rev-vdW-DF2 gives the reaction AlH2(Me-amd)* → AlH(Me-amd)* + H* on Al/Rh-terminated RhAl(110) (Me-amd: N,N'-dimethylacetamidinate) (remark: this method puts whole depositions too far uphill) a reaction energy with each species adsorbed separately of -0.05 eV. optB88-vdW//rev-vdW-DF2 predicts that the reaction CHCCH* → CHCC* + H* on Mo(111) (remark: not checked against measurements) has a reaction energy with each species adsorbed separately of -0.22 eV. r²SCAN+rVV10 gives the reaction Br* + H* → HBr(g) (recombinative desorption) at neighbouring atoms of two dimers in one row (Ge-Br and Ge-H) on otherwise clean Ge(001)-2×1 (2.56 nm² cell) (remark: not checked against measurements) a reaction energy ΔE_r to the isolated products of 1.97 eV. r²SCAN+rVV10//rev-vdW-DF2 gives the formation of Cl* and H* from HCl* on the Si-terminated IrSi(011) slab (bulk lattice parameters b < a < c) (remark: not checked against measurements) a reaction energy with each species adsorbed separately of -1.67 eV. r²SCAN+rVV10//rev-vdW-DF2 gives detachment of the CCHCHCHCH ring from Rh(cyclo[CCHCHCHCH])(CH2CHCHCH2)* on Rh(111), with the ring and Rh(CH2CHCHCH2) both remaining adsorbed (remark: this method puts whole depositions too far uphill; the slab's lower magnetic state isn't used) a reaction energy with each species adsorbed separately of 1.00 eV. RPBE//rev-vdW-DF2 predicts that CH2C(C)CH2* + O* -> CH2C(C)CH* + OH* on Ru (0001) (remark: not checked against measurements) has a reaction energy with each species adsorbed separately of 0.86 eV. rev-vdW-DF2 on r²SCAN+rVV10 geometries gives the reaction Si-C + H2O → Si-OH + H-C of one molecule with one Si-C bond in amorphous Si40O40N18C10H14 cell representing SiOCN with 11 at.% H (mean of representative bonds, n = 3) (remark: the same calculation in r2SCAN+rVV10 missed its lab check on reaction energies; the glass is a bond-switching model) an overall reaction energy from the free gas molecule and guest-free glass to the product (negative if downhill) of 0.05 eV. rev-vdW-DF2//r²SCAN+rVV10 predicts that the reaction O-H* + MoOCl4 → O-MoOCl3* + HCl on amorphous MoO3 surface bearing 4.1 OH groups per square nanometer, a model of the native oxide on Mo metal (supercell area of 1.46 nm²) (remark: not checked against measurements; one patch of a glass that a learned potential made) has a reaction energy between isolated reactants and isolated products of -0.04 eV. r²SCAN+rVV10//rev-vdW-DF2 gives the reaction NH3* + F* → NH2* + HF* on Si-terminated CoSi2(111) (remark: not checked against measurements) a reaction energy with each species adsorbed separately of 0.99 eV. r²SCAN+rVV10//rev-vdW-DF2 predicts that the reaction cyclo[CH2CH2CH2CH2CH2CH2]* → cyclo[CH2CH2CH2CH2CH2CH]* + H* on Al-terminated γ-TiAl(110) (remark: not checked against measurements; the slab's lower magnetic state isn't used) has a reaction energy with each species adsorbed separately of 0.23 eV. RPBE//r²SCAN+rVV10 gives the reaction C7H5O* + H2 → benzaldehyde + H* at a full inhibitor layer of benzaldehyde (bound by benzaldehyde → C7H5O* + ½ H2; 2.0 per nm²) on clean W(110) surface (supercell area of 1.48 nm²) (remark: r2SCAN+rVV10 missed its lab check on layers' densities and losses) an adsorbed-product state energy with respect to the isolated reactants of -0.63 eV, a reaction energy between isolated reactants and isolated products of 1.21 eV and a desorption energy of the gaseous by-product of 1.84 eV. optB88-vdW//rev-vdW-DF2 gives the reaction Mo(NH)Cl* → MoCl* + NH* on Mo/N-terminated β-Mo2N(001) (remark: this method puts whole depositions too far uphill) a reaction energy with each species adsorbed separately of 0.53 eV. optB88-vdW//rev-vdW-DF2 predicts that Al(CH3)2F* → Al(CH3)F* + CH3* on Al/Ni-terminated NiAl(110) (remark: this method puts whole depositions too far uphill) has a reaction energy with each species adsorbed separately of 0.22 eV. rev-vdW-DF2//r²SCAN+rVV10 gives the reaction O-H* + Zr(NMe2)4 → O-Zr(NMe2)3* + HNMe2 (first ligand exchange) on hydroxylated β-Ga2O3(010), with 5.8 terminal OH and 5.8 bridging OH per nm² (1.37 nm² cell) (remark: not checked against measurements; other bonds change too) an energy of the separated products relative to the separated reactants of -1.47 eV, a reaction energy from separated reactants to adsorbed products, before desorption of -2.30 eV and a desorption energy of the gaseous product of 0.84 eV. rev-vdW-DF2//r²SCAN+rVV10 predicts that the reaction O-H* + Hf(NMe2)4 → O-Hf(NMe2)3* + HNMe2 (Hf(NMe2)4 = tetrakis(dimethylamido)hafnium) at a full inhibitor layer of acetic acid (bound by AcOH + OH* → C2H3O2* + H2O; 4.5 per nm²), less one molecule per cell, on hydroxylated m-ZrO2(-111) surface (4.5 bridging OH/nm²) (supercell area of 1.33 nm²) (remark: not checked against measurements) has an adsorbed-product state energy with respect to the isolated reactants of -1.07 eV and a reaction energy between isolated reactants and isolated products of -1.58 eV. r²SCAN+rVV10//rev-vdW-DF2 predicts that the elementary step SiIN(CH3)2* + * → N(CH3)2* + SiI* on tetragonal MoSi2(112) with Si termination (remark: not checked against measurements; the surface itself rearranges) has a reaction energy with each species adsorbed separately of 0.02 eV. optB88-vdW//rev-vdW-DF2 gives SiH3SiH2SiH2(ads) → SiH3SiH2(ads) + SiH2(ads) on NbSi2(10-12) with Si termination (remark: not checked against measurements) a reaction energy with each species adsorbed separately of -0.29 eV. r²SCAN+rVV10//rev-vdW-DF2 gives the elementary step AlH3F* + * → AlH3* + F* on RuAl(100) with Al termination (remark: this method puts whole depositions too far uphill) a reaction energy with each species adsorbed separately of 0.72 eV. rev-vdW-DF2//r²SCAN+rVV10 gives the reaction N-H* + SiPh(OMe)3 → N-SiPh(OMe)2* + MeOH (SiPh(OMe)3 = trimethoxy(phenyl)silane) on amorphous Si3N4 with 4.3 NH2 and 4.3 NH per 100 Å² of surface (supercell area of 1.16 nm²) (remark: not checked against measurements; its edge-sharing tetrahedra may be unusually reactive; one patch of a glass that a learned potential made; the slab has a lower form) an adsorbed-product state energy with respect to the isolated reactants of -0.49 eV, a reaction energy between isolated reactants and isolated products of -0.33 eV and a desorption energy of the gaseous by-product of 0.17 eV. rev-vdW-DF2 predicts that the reaction IrF2* → IrF* + F* on Ir(111) (remark: this method puts whole depositions too far uphill) has a reaction energy with each species adsorbed separately of -0.33 eV. optB88-vdW//rev-vdW-DF2 predicts that the reaction HCl* + O* → OH* + Cl* on Ni/Si-terminated NiSi(010) (axes b < a < c) (remark: not checked against measurements) has a reaction energy with each species adsorbed separately of -1.02 eV. RPBE//rev-vdW-DF2 gives the conversion of Si3H8* + Cl* to SiH3SiH2SiH2* + HCl* on the Si termination of C49-TiSi2(021) (cell axes a < c < b) (remark: not checked against measurements; an adsorbate has partly split) a reaction energy with each species adsorbed separately of 0.58 eV. rev-vdW-DF2 gives the transfer of one N(CH3)2 group from adsorbed Al(N(CH3)2)2(acac) to the Al/Ir-terminated IrAl(110) surface to leave adsorbed Al(N(CH3)2)(acac) (acac: acetylacetonate) (remark: this method puts whole depositions too far uphill) a reaction energy with each species adsorbed separately of -0.34 eV. rev-vdW-DF2 predicts that the elementary step AlH2F* + * → AlH2* + F* on Al3Ti(110) with Al termination (remark: this method puts whole depositions too far uphill) has a reaction energy with each species adsorbed separately of 0.42 eV. RPBE//rev-vdW-DF2 gives Co(C2H5)Cl* + H* -> CoCl* + C2H6* on Co (0001) (remark: this method puts whole depositions too far uphill) a reaction energy with each species adsorbed separately of -0.52 eV. r²SCAN+rVV10 predicts that the etch step *NbCl4 + *Cl → NbCl5(g) (the Nb is an adatom, and takes Cl from the terrace) on Nb(110) with 4.9 Cl per nm² on its terrace (1.23 nm² cell) (remark: not checked against measurements) has an overall reaction energy to the desorbed products of 6.66 eV. HSE06-D3(BJ)//r²SCAN+rVV10 gives the reaction Te (adatom) + Sb (top layer) → Te (top layer) + Sb (adatom) (an adatom's exchange into the top layer) on bare GaSb(110) surface (surface supercell of 1.58 nm²) (remark: not checked against measurements) a net energy change on reaction, ΔE of 0.17 eV. rev-vdW-DF2//r²SCAN+rVV10 predicts that the reaction O-H* + Hf(MeCp)2Me(OMe) → O-Hf(MeCp)2(OMe)* + CH4 (Hf(MeCp)2Me(OMe) = methoxo(methyl)bis(methylcyclopentadienyl)hafnium) at a full inhibitor layer of acetic acid (bound by AcOH + OH* → C2H3O2* + H2O; 6.7 per nm²), less one molecule per cell, on amorphous HfO2 surface bearing 6.7 OH groups per nm² (supercell area of 1.19 nm²) (remark: not checked against measurements; a surface atom is drawn up, over an unknown barrier; one patch of a glass that a learned potential made) has an adsorbed-product state energy with respect to the isolated reactants of -1.32 eV and a reaction energy between isolated reactants and isolated products of -1.14 eV. optB88-vdW//r²SCAN+rVV10 predicts that the reaction BuCCH → C6H9* + H* (by C-H scission, on the surface's metal atoms; BuCCH = 1-hexyne) on pristine TiN(100) (supercell area of 1.16 nm²) (remark: not checked against measurements) has a ΔE, separated reactants → adsorbed products, annealed surface of -0.50 eV. RPBE//rev-vdW-DF2 predicts that the reaction Al(iPr-amd)(CH3)2* → Al(CH3)2* + iPr-amd* on Cu(111) (iPr-amd: N,N'-diisopropylacetamidinate) (remark: this method puts whole depositions too far uphill) has a reaction energy with each species adsorbed separately of 1.27 eV. RPBE//r²SCAN+rVV10 predicts that the etch step *InF2 + HCl(g) → *InF2-Cl + H (on 1 O) (HCl splitting its H-Cl bond) on surface-fluorinated bixbyite-type In2O3(111) with 3.4 F atoms/nm² in bridging positions (in-plane cell area of 1.78 nm²) (remark: not checked against measurements) has a reaction energy ΔE_r (product relative to isolated reactants) of -0.62 eV. HSE06-D3(BJ)//r²SCAN+rVV10 predicts that the reaction O-[C6H11]* + HfCl4 → O-HfCl3* + [C6H11]Cl at a full inhibitor layer of 3-hexyne (bound by hexyne + H* → C6H11*; 2.8 per nm²), less one molecule per cell, on Cu2O(100) model of the Cu native oxide, with 5.6 bridging OH sites per nm² (supercell area of 1.43 nm²) (remark: not checked against measurements; a surface atom is drawn up, over an unknown barrier; other bonds change too) has a reaction energy between isolated reactants and isolated products of 1.98 eV.